Formula, Symmetry, Theory, Remark, "E_mix (ref. Ta3B4 and Ta3Ga4, both Immm) [meV atom⁻¹]"
Ta3GaB3, Imm2, PBEsol, doubtful: the cell and its end members may not have kept one structure, 174.7
Ta3Ga2B2, Immm, r²SCAN, doubtful: the cell and its end members may not have kept one structure, 201.9